compound; symmetry; case; functional; remark; result
Pd1 Ru1 Zr4; P4/mmm, No. 123; neutral Pd-on-Ru antisite defect (Pd_Ru), cell size N_atoms = 24; r2SCAN; -; "average outward breathing displacement of the defect's nearest neighbours 0.031 Å; displacement d_max of the most displaced host atom 0.031 Å"
Ge6 S1 Se2 Te3; P1, No. 1; neutral Se-on-Ge antisite defect (Se_Ge) (next to 1 S, 4 Se and 1 Te), cell size N_atoms = 24; PBEsol; -; "average outward breathing displacement of the defect's nearest neighbours 0.111 Å; displacement d_max of the most displaced host atom 0.307 Å"
C3 N1 Nb6; R3, No. 146; neutral C vacancy (V_C) (site 2 of 3), cell size N_atoms = 40; r2SCAN; -; "average outward breathing displacement of the defect's nearest neighbours 0.021 Å; displacement d_max of the most displaced host atom 0.133 Å"
Ag1 Al1 Ga3; P63mc, No. 186; neutral Ag vacancy (V_Ag), cell size N_atoms = 40; r2SCAN; -; "average outward breathing displacement of the defect's nearest neighbours -0.078 Å; displacement d_max of the most displaced host atom 0.163 Å"
Ti1 W7; Im-3m, No. 229; neutral W vacancy (V_W) (next to 8 W), cell size N_atoms = 32; r2SCAN; -; "average outward breathing displacement of the defect's nearest neighbours -0.041 Å; displacement d_max of the most displaced host atom 0.041 Å"
Cd4 Hg1 S3 Te2; Cm, No. 8; neutral Hg-on-Te antisite defect (Hg_Te) (next to 2 Cd and 2 Hg), cell size N_atoms = 30; HSE06; -; "average outward breathing displacement of the defect's nearest neighbours -0.023 Å; displacement d_max of the most displaced host atom 0.800 Å"
Ba2HgPSb; P-1; neutral Hg vacancy, 30-atom cell; r2SCAN; -; "average outward breathing displacement of the defect's nearest neighbours -0.599 Å; displacement d_max of the most displaced host atom 1.403 Å"
Ag1 Mo1 Nb2 Ru4; P4/mmm, No. 123; neutral Ag vacancy (V_Ag), cell size N_atoms = 32; r2SCAN; doubtful: a label or description may not fit the structure that was computed; average outward breathing displacement of the defect's nearest neighbours -0.071 Å
Ge2 O5 Sr1; P-1, No. 2; neutral Sr vacancy (V_Sr), cell size N_atoms = 48; r2SCAN; -; "average outward breathing displacement of the defect's nearest neighbours 0.069 Å; displacement d_max of the most displaced host atom 0.355 Å"
Ca4 P1 Sn1; P4/mmm, No. 123; neutral P vacancy (V_P), cell size N_atoms = 24; r2SCAN; -; "average outward breathing displacement of the defect's nearest neighbours 0.081 Å; displacement d_max of the most displaced host atom 0.083 Å"
Ag2 Ca1 Se4 Te1; Imma, No. 74; neutral Te-on-Ca antisite defect (Te_Ca), cell size N_atoms = 32; r2SCAN; -; "average outward breathing displacement of the defect's nearest neighbours -0.074 Å; displacement d_max of the most displaced host atom 0.177 Å"
NbMn2; P63/mmc; neutral Mn vacancy (site 2 of 2), 36-atom cell; r2SCAN; -; "average outward breathing displacement of the defect's nearest neighbours -0.067 Å; displacement d_max of the most displaced host atom 0.081 Å"
Au1 Mn2 Zr3; P4/mmm, No. 123; neutral Mn-on-Zr antisite defect (Mn_Zr) (13-fold site), cell size N_atoms = 24; r2SCAN; -; "average outward breathing displacement of the defect's nearest neighbours -0.054 Å; displacement d_max of the most displaced host atom 0.426 Å"
Cd2 Hg1 Mg3 Te6; Cm, No. 8; neutral Hg-on-Te antisite defect (Hg_Te) (site 5 of 6), cell size N_atoms = 36; r2SCAN; -; "average outward breathing displacement of the defect's nearest neighbours 0.136 Å; displacement d_max of the most displaced host atom 1.757 Å"
As2 Ga2 In5 P5; Imm2, No. 44; neutral Ga vacancy (V_Ga) (next to 4 P), cell size N_atoms = 28; r2SCAN; -; "average outward breathing displacement of the defect's nearest neighbours -0.013 Å; displacement d_max of the most displaced host atom 0.109 Å"
Zn2Cr3AlSe8; R-3m; neutral Se vacancy (next to 1 Al, 2 Cr and 1 Zn), 28-atom cell; r2SCAN; -; "average outward breathing displacement of the defect's nearest neighbours 0.324 Å; displacement d_max of the most displaced host atom 0.801 Å"
Ir1 Ta1 Zn2; I-4m2, No. 119; neutral Ir-on-Zn antisite defect (Ir_Zn) (site 2 of 2), cell size N_atoms = 32; r2SCAN; -; "average outward breathing displacement of the defect's nearest neighbours -0.006 Å; displacement d_max of the most displaced host atom 0.106 Å"
Al1 In2 P1 Sb2; P3m1, No. 156; neutral Sb vacancy (V_Sb) (site 1 of 4), cell size N_atoms = 48; r2SCAN; -; "average outward breathing displacement of the defect's nearest neighbours -0.213 Å; displacement d_max of the most displaced host atom 0.405 Å"
Nb3Rh; P4/mmm; neutral Nb vacancy (next to 8 Nb), 32-atom cell; r2SCAN; -; "average outward breathing displacement of the defect's nearest neighbours -0.074 Å; displacement d_max of the most displaced host atom 0.075 Å"
Ba2 Pd4 Sb3 Sc1; P-4m2, No. 115; neutral Pd vacancy (V_Pd) (site 2 of 3), cell size N_atoms = 30; r2SCAN; -; "average outward breathing displacement of the defect's nearest neighbours 0.012 Å; displacement d_max of the most displaced host atom 0.088 Å"
As1 Ga6 N2 P3; P3m1, No. 156; neutral P-on-N antisite defect (P_N) (site 1 of 2), cell size N_atoms = 36; r2SCAN; -; "average outward breathing displacement of the defect's nearest neighbours 0.258 Å; displacement d_max of the most displaced host atom 0.321 Å"
Al4 Ca3 Pd4; I-42m, No. 121; neutral Pd vacancy (V_Pd), cell size N_atoms = 33; r2SCAN; -; "average outward breathing displacement of the defect's nearest neighbours -0.464 Å; displacement d_max of the most displaced host atom 1.603 Å"
Bi2 Mg1; C2/m, No. 12; neutral Bi vacancy (V_Bi) (12-fold site), cell size N_atoms = 36; r2SCAN; doubtful: the cells may differ in a second way, such as a distortion that only some of them made, so their differences needn't come from the stated change; "average outward breathing displacement of the defect's nearest neighbours -0.068 Å; displacement d_max of the most displaced host atom 1.022 Å"
Ba3 Nb2 S7; I4/mmm, No. 139; neutral Ba vacancy (V_Ba) (12-fold site), cell size N_atoms = 24; r2SCAN; -; "average outward breathing displacement of the defect's nearest neighbours 0.013 Å; displacement d_max of the most displaced host atom 0.056 Å"